DFT-r2SCAN gives Be on Al's site in GaAl3P4 [P-43m] (an ordered alloy) a d$_{NN}$(Be–P) at q = -1 of 2.22 Å and a displacement of Be from the lattice site in charge state -1 of 0.00 Å.